Calculated properties

Within PET-MAD-S 1.6+D3(BJ) (machine-learned potential), tetragonal ordered Mg0.2Hg0.8S [No. 82] (uniaxially strained by -1.5% along [110]) is found to have a mean atomic volume of 25.0 Å³/atom.

Within PET-OMat-S (machine-learned potential), tetragonal VTiHfN3 [No. 107] (+2.4% (001) biaxial strain) is found to have an E(ε) − E(0) of 20.84 meV/atom and a half-trace of the in-plane stress tensor (compression negative) of 12.63 GPa.